Calculated properties

At the r2SCAN+rVV10 level, the etch step (*O)(*Si)(*SiH)SiH + HCl(g) → (*O)(*Si)SiHCl + *SiH2 (HCl breaking the Si-Si dimer bond; O inserted in one of its back bonds) on dimer-reconstructed Si(100)-(2×1) surface with each dimer atom capped by one H (1.18 nm² cell) shows a Si-Cl separation at the saddle point (bond formed in the reaction) of 2.96 angstrom, a Si-H separation at the saddle point (bond formed in the reaction) of 1.75 angstrom, a r(Cl-H) at the TS, bond broken of 1.80 angstrom, a Si-Si distance at the transition state, a bond that the reaction breaks of 2.90 angstrom and a lower bound on the imaginary-mode wavenumber of the transition state of 756 cm^-1.

According to r2SCAN+rVV10, the etch step (*N)3SiF + HCl(g) → (*N)2SiClF + *NH (HCl breaking the Si-N back bond) on a-Si3N4 surface model with 4.3 NH2 sites and 4.3 NH sites per nm² (at the Si that starts bonded to F at 1.61, N at 1.74, N at 1.74 and N at 1.75 Å, whose 1.74 Å bond breaks, 1.16 nm² cell) (remark: one patch of a glass that a learned potential made; one site of one small amorphous model; the saddle covers only a later part of the step; the surface is metastable, as it has a lower form) has a Si-Cl distance at the transition state (a bond that the reaction forms) of 2.75 Å, a N-H distance at the transition state (a bond that the reaction forms) of 1.05 Å, a scissile Cl–H bond length in the transition structure of 1.96 angstrom and a scissile Si–N bond length in the transition structure of 1.94 angstrom.

According to r2SCAN+rVV10, the etch step (*Si)SiCl3 → *SiCl + SiCl2(g) (SiCl2 leaving; once the site has reacted with 2 HCl) on Si0.5Ge0.5(100) 2×1 with a single Cl bonded to each dimer atom (1.22 nm² cell) (remark: includes the strain of a crowded layer; one random arrangement of the alloy) has a Si-Cl separation at the saddle point (bond formed in the reaction) of 2.15 angstrom, a r(Si-Cl) at the TS, bond broken of 2.92 angstrom, a Si-Si distance at the transition state, a bond that the reaction breaks of 2.97 angstrom and a lower bound on the imaginary-mode wavenumber of the transition state of 75 cm^-1.

At the r2SCAN+rVV10 level, the reaction Si(nPr)Cl3 → SiC3H7Cl2* + Cl* (Si(nPr)Cl3 = trichloro(propyl)silane) on clean (100) surface of TiN (1.16 nm² cell) (remark: its electronic state is in doubt) shows a dTS(Si–Cl) of the bond cleaved in the reaction of 2.17 angstrom and a lower limit on the imaginary-mode wavenumber at the TS of 133 cm^-1.

At the r2SCAN+rVV10 level, the etch step (*CH2)SiF2(CH3) + HCl(g) → *CH3 + SiClF2(CH3)(g) (HCl breaking the last Si-C back bond) on α-cristobalite SiO2(101) surface with 4.9 single silanols/nm² (1.63 nm² cell) shows a Si-Cl distance at the transition state (a bond that the reaction forms) of 2.71 Å, a C-H distance at the transition state (a bond that the reaction forms) of 1.16 Å, a scissile Cl–H bond length in the transition structure of 2.00 angstrom and a scissile Si–C bond length in the transition structure of 2.20 angstrom.